Simulation summary

Pd4Ag(001) in Immm, orthorhombic, film thickness 13.8 Å by HISS → E_vac − EF 5.18 eV
Sr2In3Bi2(100) in C2/m, monoclinic, film thickness 11.2 Å by rVV10 → E_vac − EF 3.82 eV
TiTaMo2 in P4mm, (110) surface, 6.7 Å film by DFT-HSE06 → E_vac − EF 4.78 eV
ThAsS(101) in P4/nmm, tetragonal, film thickness 7.2 Å by DFT-r2SCAN → E_vac − EF 4.29 eV
TaMo, (001) film, thickness ≈ 11 Å, indexed as {110} in the underlying cubic cell, Ti substituted for the outermost Ta by DFT-HSE06 → E_vac − EF 4.60 eV
SrAu2Al2, (100) film, thickness ≈ 9 Å, indices referred to the ordered cell by DFT-HSE06 → E_vac − EF 3.69 eV
HfPdCu(110) in I4mm, tetragonal, film thickness 9.5 Å by HSEsol → E_vac − EF 4.38 eV
Ti2FeIn(110) in P4/mmm, tetragonal, film thickness 6.1 Å by DFT-PBEsol → E_vac − EF 4.37 eV
YbCuSb2, (100) film, thickness ~13 Å, Lu replacing the outermost Yb atoms by DFT-r2SCAN → E_vac − EF 4.30 eV
PtSbSe in Pmn21, (110) surface, 9.6 Å film by DFT-r2SCAN → E_vac − EF 4.77 eV
Sc4AgIn2Ga(10-10) in R-3m, rhombohedral, film thickness 4.2 Å by DFT-r2SCAN → E_vac − EF 3.64 eV
RhIn2 in Fm-3m, (110) surface, 11.1 Å film by optB88-vdW → E_vac − EF 4.49 eV
PdAu2Sn6(100) in C2/m, monoclinic, film thickness 5.0 Å by HSE12s → E_vac − EF 4.47 eV
PdAu2Al6(100) in Immm, orthorhombic, film thickness 4.2 Å by SG4 → E_vac − EF 4.52 eV
AgSb2Te4 in R-3m, rhombohedral, sheet, layer count 2 by DFT-r2SCAN → E_vac − EF 4.89 eV
Ti3Ga(100) in Pmmn, orthorhombic, film thickness 6.9 Å by r2SCAN+rVV10 → E_vac − EF 4.41 eV
Ta2W3Mo2, (10-11) film, thickness ≈ 11 Å, indices referred to the ordered cell by vdW-DF3-opt1 → E_vac − EF 4.10 eV
Au2In2Bi(100) in Cmc21, orthorhombic, film thickness 8.6 Å by DFT-HSE06 → E_vac − EF 4.23 eV
BaCu2Si in Pmmn, (010) surface, 13.1 Å film by rev-vdW-DF2 → E_vac − EF 3.43 eV
TaVGe(010) in Pnma, orthorhombic, film thickness 6.8 Å by HISS → E_vac − EF 4.23 eV
Co4PdNi3(010) in C2/m, monoclinic, film thickness 3.8 Å by DFT-r2SCAN → E_vac − EF 4.34 eV
HfRhPdSn(110) in F-43m, cubic, film thickness 4.6 Å by HSE03 → E_vac − EF 3.99 eV
YbPtGe in Pnma, (010) surface, 8.7 Å film by SCAN+rVV10 → E_vac − EF 4.01 eV
TiTaWAl(110) in F-43m, cubic, film thickness 4.5 Å by DFT-HSE06 → E_vac − EF 4.25 eV